First-principles data

Task: estimate the DFT-HSE06 result for the neutral copper vacancy (site 1 of 2) in Cu$_2$InAlS$_2$Se$_2$ (C2) (32 atoms per supercell, pure elements as reference) (remark: doubtful: it includes the strain energy of another functional's geometry).
Answer: formation energy 1.52 eV

Q: What does PET-OMat-S (machine-learned potential) give for the neutral scandium vacancy (6-fold site) in Sc$_2$ZnO$_4$ (R3m) (28 atoms per supercell, pure elements as reference)?
A: The formation energy is 12.43 eV.

Task: estimate the DFT-r2SCAN result for neutral antisite phosphorus on the gallium sublattice in GaPO$_2$S$_2$ (P1) (36 atoms per supercell, pure elements as reference).
Answer: formation energy 3.07 eV

Q: What does DFT-r2SCAN give for the neutral strontium vacancy in SrHfO$_3$ (R$\bar{3}$) (30 atoms per supercell, pure elements as reference)?
A: The formation energy is 9.81 eV.

Task: estimate the WC result for the neutral aluminum vacancy (next to 8 Al, 1 Nb and 3 Ti) in TiNbAl$_6$ (C2/m) (24 atoms per supercell, pure elements as reference) (remark: doubtful: it includes the strain energy of another functional's geometry).
Answer: formation energy 2.81 eV

Q: What does DFT-PBEsol give for the neutral yttrium vacancy (13-fold site) in Y$_8$CTe$_4$Se$_3$ (R$\bar{3}$m) (32 atoms per supercell, pure elements as reference)?
A: The formation energy is 2.04 eV.

Task: estimate the DFT-r2SCAN result for a neutral Al-on-La antisite in La2CuZn4Al3 (P-4m2) (30-atom cell, from the pure elements).
Answer: formation energy 3.52 eV

Q: What does SOGGA give for a neutral Al interstitial in Pt3Cu2Al10 (C2/m) (45-atom cell, from the pure elements) (remark: doubtful: it includes the strain energy of another functional's geometry)?
A: The formation energy is -0.24 eV.

Q: What does DFT-HSE06 give for the neutral tin vacancy (10-fold site) in PtNi$_2$Sn$_4$ (R$\bar{3}$m) (28 atoms per supercell, pure elements as reference) (remark: doubtful: it includes the strain energy of another functional's geometry)?
A: The formation energy is 1.51 eV.

Q: What does DFT (LDA) give for the neutral rhodium vacancy in SrMg$_2$Rh$_2$ (I4/mmm) (25 atoms per supercell, pure elements as reference) (remark: doubtful: it includes the strain energy of another functional's geometry)?
A: The formation energy is 0.53 eV.

Q: What does PET-OMat-S (machine-learned potential) give for neutral antisite scandium on the cobalt sublattice in Sc$_2$Co$_3$Pt (P6$_3$/mmc) (36 atoms per supercell, pure elements as reference)?
A: The formation energy is 0.56 eV.

Task: estimate the DFT (LDA) result for neutral antisite lead on the zirconium sublattice (7-fold site) in Zr$_5$Pb$_3$As (P6$_3$/mcm) (36 atoms per supercell, pure elements as reference) (remark: doubtful: it includes the strain energy of another functional's geometry).
Answer: formation energy 2.55 eV

Q: What does DFT-r2SCAN give for the neutral selenium vacancy (next to 4 Zn) in MgZn$_4$Se$_5$ (I$\bar{4}$) (30 atoms per supercell, pure elements as reference)?
A: The formation energy is 3.98 eV.

Q: What does DFT-PBEsol give for a neutral Cs vacancy in Cs2PtH4 (P42/mnm) (28-atom cell, from the pure elements)?
A: The formation energy is 3.85 eV.

Task: estimate the vdW-DF-cx result for a neutral W interstitial in W2TiMoSe8 (Pmm2) (24-atom cell, from the pure elements) (remark: doubtful: it includes the strain energy of another functional's geometry).
Answer: formation energy 2.91 eV

Q: What does DFT-r2SCAN give for neutral antisite indium on the scandium sublattice in Y$_3$Sc$_2$InN$_6$ (P2/m) (24 atoms per supercell, pure elements as reference)?
A: The formation energy is 4.28 eV.